Simulation summary

Calculations on YCoAl2 in Cmcm (on the lattice of YCoIn2) with HSE06 yield a calculated VBM–CBM gap of 0.00 eV.
With HSE06, we obtain for CuZn2AlS4 in I-4 a calculated VBM–CBM gap of 2.98 eV.
With SCAN, we obtain for Ti2CuAg3 in P-6m2 a calculated VBM–CBM gap of 0.00 eV.
Calculations on bismuth oxyselenide in I4/mmm with PBEsol+D3 yield a calculated VBM–CBM gap of 0.39 eV.